compound, system, method, remark, "ΔΔE_TS (covered − clean, each vs. gas phase) [eV]"
the reaction MoOCl4* → MoOCl3* + Cl* on Mo(110) precovered with 7.1 CH3 per nm², 1.12 nm² cell, RPBE//rev-vdW-DF2, "the barrier may be too high, as the path starts above the reactants' lowest state; the layer rearranges into a higher form than its reference, and a lower one may exist; the clean surface's value is doubtful", 4.85